Simulation summary

DFT-PBEsol predicts that the band of the O-H stretch of hydrogen-bonded OH bonded to Ga and In (the lower in wavenumber of 2 such; one mode per cell) at the reacting site after the step O-H* + O-WF5* → (O)2WF4* + HF (earlier: WF6 binds at O-H and loses F as HF) on InGaZnO4 (amorphous, surface OH: 6.9 nm⁻²) (lateral cell size 1.2 nm²) (remark: not checked against measurements; one small patch, and a learned potential made the glass; the product may have lower forms) has an integrated IR absorption intensity per cell, polarised along the surface normal of 19 km/mol.
optB88-vdW//rev-vdW-DF2 predicts that Ru(CH2CHCHCH2)(CO)3* → Ru(CH2CHCHCH2)(CO)2* + CO* on Ru(0001) with 7.5 CO/nm² preadsorbed (simulation cell of 1.59 nm² in the surface plane) (remark: the same calculation in rev-vdW-DF2 missed its lab check on clean surfaces' barriers; the saddle has no imaginary mode on a rigid slab; it binds differently on the clean surface) has a difference in gas-referenced transition-state energy between the covered and clean surfaces (covered − clean) of 0.47 eV.